Simulation summary

HSE06-D3(BJ)//r2SCAN+rVV10 with a CCSD(T) cluster correction run on low-cristobalite SiO₂(101) carrying 4.9 single (Q³) SiOH groups per 100 Å², reaction O-H* + O-SiH2(NEt2)* → (O)2SiH2* + HNEt2 (later ligand exchange; following O-H* + SiH2(NEt2)2 → O-SiH2(NEt2)* + HNEt2; the grafted Si is bonded to one O of the surface), 1.63 nm² supercell (remark: r2SCAN+rVV10 missed its lab check on barriers) finished: activation barrier = 0.65 eV, reverse barrier (from an intermediate) = 0.97 eV